With DFT (r2SCAN), we obtain for Ba4Ir2O9 (P63/mmc) a net magnetization of 0.00 μB per atom. Calculations on Sr₂Pd₃Si₅ (Ibam) with DFT (r2SCAN) yield a net magnetization of 0.00 μB per atom.